{"compound": "silicon-I", "system": "Cl_i-Ge_Si, charge +1, C1 symmetry, local vibrational mode: the only one, an asymmetric Si-Cl-Si stretch", "method": "r²SCAN", "remark": "may depend on the cell's size and k-points", "harm. freq. [cm⁻¹]": 533, "harmonic wavenumber (³⁷Cl in place of ³⁵Cl at the defect's Cl) [cm-1]": 531}